Simulation summary

| Crystal | Space group | System | Functional | Transition-state energy ETS for dissociative adsorption of H2S (ML force field for both relaxation and energies) [eV] | MLIP molecular adsorption energy of H2S (MLIP-relaxed structures) [eV] | H2S dissociation final-state energy EFS (adjacent fragments, ML potential energies and geometries) [eV] |
|---|---|---|---|---|---|---|
| PtPb | P63/mmc | (10-10) surface plane | PET-MAD | -0.20 | -0.46 | -1.33 |